- Fe8Mn3Si5 (space group Pm-3m): r2SCAN volume per atom 11 Å3/atom
- CuNbTe2 (space group P2_1/m): r2SCAN+SOC volume per atom 23 Å3/atom